Calculated properties

When GeSi₂O₆ [C222, #21] is calculated with PBEsol, the length of lattice vector a is 5.143 angstrom, the b lattice parameter is 9.045 angstrom, the lattice constant c is 5.667 angstrom, the ρ_calc is 2.832 g/cm^3, the average nearest-neighbour interatomic distance is 1.630 angstrom and the minimum distance from Si to its nearest neighbors is 1.615 angstrom.
When ScAlN2 [P4/mmm] is calculated with r2SCAN, the length of lattice vector a is 3.045 angstrom, the lattice constant c is 4.319 angstrom, the ρ_calc is 4.146 g/cm^3, the average nearest-neighbour interatomic distance is 2.153 angstrom, the minimum distance from Sc to its nearest neighbors is 2.153 angstrom and the longest Sc bond length in the first coordination shell is 2.159 angstrom.